| formula | space group | experimental value | functional | formation energy [eV/atom] |
|---|---|---|---|---|
| Nb4TaZn | P4/mmm | - | r²SCAN | 0.0 |
| CdCr4MgSe8 | F-43m | - | r²SCAN | -0.9 |
| LiRbS3Ti | C2/c | - | r²SCAN | -1.6 |
| WCo5 | P-62m | - | r²SCAN | 0.2 |
| P2PdRb2 | Cmcm | - | r2SCAN+rVV10 | -0.6 |
| GePV6 | Pm-3 | - | r²SCAN | -0.5 |
| C14H12BrNO2 | Pc | - | r2SCAN+rVV10 | -0.1 |
| C18H16FN | P-1 | - | r2SCAN+rVV10 | -0.1 |
| BrCeO2Sr | Cmc21 | - | r2SCAN+U | -3.2 |
| CaO6SnY2 | R3 | - | r²SCAN | -3.1 |
| LiIO3 | P42/n | LiIO3 (P63): formation enthalpy -1.0434 eV/atom (298 K) | r²SCAN | -1.0 |
| C4H14ClErO9 | C2/c | - | r2SCAN+rVV10 | -1.2 |
| CaNSr2Zn | P4/mmm | - | r2SCAN+rVV10 | -0.5 |
| Nb7Pt | R-3m | - | r²SCAN | -0.2 |
| Co7Pt3 | C2/m | - | r²SCAN | -0.1 |
| NaCeAgSe3 | P21/m | - | r2SCAN+rVV10 | -1.3 |